First-principles data

When Sr3PtGa3Ge2 [P-62m] is calculated with HSE12s (remark: doubtful), the density of states within about 0.2 eV of the Fermi energy is 0.315 states/eV per atom.
When Co2InSn2Pb [Cmmm] is calculated with vdW-DF3-opt2, the density of states within about 0.4 eV of the Fermi energy is 0.764 states/eV per atom.
We ran DFT-r2SCAN on YRh2Zn4 [P42/mnm] and found that its density of states within about 0.4 eV of the Fermi energy is 0.413 states/eV per atom.
We ran DFT-PBEsol on a Fe_{Ga} center in MAX-phase V2GaC (1 in 8) and found that its ΔE_sub is 1.3 eV.
We ran DFT-HSE06 on Fe4Pd4Ni [I4/mmm] and found that its density of states within about 0.2 eV of the Fermi energy is 0.276 states/eV per atom, its DOS spin polarization near EF is -22.07 % and its largest local spin magnetic moment μ_spin is 3.373 μB.
When a neutral V_{Mn} center in YMnSi [Pnma] (24-atom cell) is calculated with r2SCAN+rVV10, the density of states within about 0.4 eV of the Fermi energy is 0.560 states/eV per atom, the DOS spin polarization near EF is -9.59 %, the net spin magnetic moment per cell is 3.62 μB and the largest local spin magnetic moment μ_spin is 3.812 μB.
When a (010)-oriented Mo6Ag surface [Fmmm] (10.9 Å film) is calculated with AM05, the E_vac − EF is 4.2 eV.
We ran PET-OMat-S (machine-learned potential) on Fe3Co4PdB8 [P1] and found that its speed of sound (shear waves, polycrystal) is 4.042 km s⁻¹ and its θD from elastic constants is 667.9 K.
When a nanosheet of VTaCSe2 [P3m1] (2 layers) is calculated with r2SCAN+D3(BJ) (remark: doubtful), the E_vac − EF is 4.9 eV.
We ran DFT-PBEsol on a neutral F_{i} center in Ga5Al3P5As3 [P1] (32-atom cell, from the pure elements) and found that its energy of formation is -2.5 eV.
We ran DFT-PBEsol on VPtB [Cmcm] (remark: without LO-TO splitting) and found that its highest phonon wavenumber at q = 0 (without LO–TO splitting) is 910 cm^-1.
When a neutral V_{Zn} center (site 2 of 4) in ordered Sr0.25Ca0.75Zn2 [Cm] (36-atom cell) is calculated with r2SCAN+SOC, the density of states within about 0.4 eV of the Fermi energy is 0.513 states/eV per atom.
We ran PBEsol+D3(BJ) on a neutral V_{Li} center (9-fold site) in Li14P2N6O3 [P-3] (25-atom cell) and found that its net spin magnetic moment per cell is 1 μB and its largest local spin magnetic moment μ_spin is 0.074 μB.
We ran DFT-HSE06 on Ba2LaTaO6 [R-3] and found that its computed largest energy gap near the Fermi level is 5.068 eV and its computed energy gap between occupied and unoccupied states is 5.068 eV.
We ran rev-vdW-DF2 on a (101)-oriented ZrNi2Ge3 surface [I4/mmm] (7.7 Å film) and found that its E_vac − EF is 4.9 eV.
When Zr3Ni2PdAl3 [P-62m] is calculated with DFT-r2SCAN, the reflectance at 589 nm is 59.09 %, the 589 nm refractive index is 3.757, the 589 nm extinction coefficient is 3.755, the 193 nm refractive index is 1.314 and the 193 nm extinction coefficient is 1.826.